## MnS32Ti15 (R-3m)
r²SCANh results
remark: the magnetic order is undecided
largest atomic magnetic moment: 3.19 μB
magnetization: 0.04 T